Task: estimate the HSE06+BSE result for double perovskite ScBa$_{2}$SbO$_{6}$.
Answer: index of refraction at 589 nm (excitons included) 2.136

Task: estimate the HSE06+BSE result for monoclinic hafnium titanate in P2/c.
Answer: index of refraction at 589 nm (excitons included) 2.315
In experiments on HfTiO4 (orthorhombic, Pbcn), the refractive index is 2.08 (film, at 550 nm, as deposited, XPS Hf:Ti 0.48:0.52).

Task: estimate the HSE06+BSE result for tetragonal zinc aluminum sulfide in P-42m.
Answer: index of refraction at 589 nm (excitons included) 2.445

Q: What does HSE06+BSE give for Mg2ZnO3 in Immm (-0.8% uniaxial strain along [001])?
A: The index of refraction at 589 nm (excitons included) is 1.948.

Q: What does HSE06+BSE give for monoclinic Mg$_{5}$CaSe$_{6}$ in C2/m (at 8 GPa)?
A: The index of refraction at 589 nm (excitons included) is 2.658.

Task: estimate the HSE06+BSE result for hexagonal LiKS in P6$_{3}$/mmc.
Answer: index of refraction at 589 nm (excitons included) 2.151

Q: What does HSE06+BSE give for rhombohedral lanthanum gallium oxide in R-3c?
A: The index of refraction at 589 nm (excitons included) is 2.181.

Q: What does HSE06+BSE give for orthorhombic HfSnSi$_{2}$O$_{8}$ in Cmm2?
A: The index of refraction at 589 nm (excitons included) is 1.963.

Task: estimate the HSE06+BSE result for monoclinic GaAlBi$_{2}$O$_{6}$ in Cm.
Answer: index of refraction at 589 nm (excitons included) 2.378

Task: estimate the HSE06+BSE result for cubic BiLuRa$_{2}$O$_{6}$ in Fm-3m.
Answer: index of refraction at 589 nm (excitons included) 2.302

Q: What does G0W0+BSE give for tetragonal Al$_{2}$NaLiS$_{4}$ in I-4?
A: The index of refraction at 589 nm (excitons included) is 2.146.

Q: What does G0W0+BSE give for zincblende beryllium sulphide in F-43m (+2% biaxial strain in the (110) plane, other dimensions held)?
A: The index of refraction at 589 nm (excitons included) is 2.452.

Q: What does G0W0+BSE give for orthorhombic SrLi$_{2}$GeSe$_{2}$S$_{2}$ in Fmm2?
A: The index of refraction at 589 nm (excitons included) is 2.391.

Q: What does HSE06+BSE give for 4H-carborundum in P6$_{3}$mc (+3% biaxial strain in the (10-10) plane, other dimensions held)?
A: The index of refraction at 589 nm (excitons included) is 2.741.
In the lab, unstrained SiC (4H, P63mc) shows a refractive index of 2.712.

Q: What does HSE06+BSE give for tetragonal calcium metatantalate in P4/mmm?
A: The index of refraction at 589 nm (excitons included) is 2.295.

Q: What does HSE06+BSE give for NaHS in P21/m?
A: The index of refraction at 589 nm (excitons included) is 2.071.

Task: estimate the HSE06+BSE result for diamond (carbon) (-1.2% uniaxial strain along [111]).
Answer: index of refraction at 589 nm (excitons included) 2.499
When unstrained C (diamond, Fd-3m) is measured, the refractive index is 2.4 (optical).

Task: estimate the HSE06+BSE result for rhombohedral aluminium nitride in R3m (-1.6% uniaxial strain along [0001]).
Answer: index of refraction at 589 nm (excitons included) 2.165
When unstrained AlN (P63mc) is measured, the refractive index is 2.154 (at 589 nm).

Task: estimate the HSE06+BSE result for trigonal K$_{3}$ClBr$_{2}$ in P-3m1 (at 1.5 GPa).
Answer: index of refraction at 589 nm (excitons included) 1.791

Task: estimate the HSE06+BSE result for tetragonal Cd$_{2}$InTlF$_{4}$Cl$_{2}$ in I4mm.
Answer: index of refraction at 589 nm (excitons included) 2.125

Q: What does HSE06+BSE give for trigonal Sn$_{2}$HfO$_{6}$ in P-31m (on the lattice of HfPt2O6)?
A: The index of refraction at 589 nm (excitons included) is 2.046.

Q: What does G0W0+BSE give for lithium niobate-type zinc metagermanate?
A: The index of refraction at 589 nm (excitons included) is 2.035.

Q: What does HSE06+BSE give for orthorhombic ZnMg$_{3}$O$_{4}$ in Imm2 (at 12 GPa)?
A: The index of refraction at 589 nm (excitons included) is 1.801.

Task: estimate the HSE06+BSE result for scheelite zirconium orthogermanate (+1.5% biaxial strain in the (001) plane).
Answer: index of refraction at 589 nm (excitons included) 2.206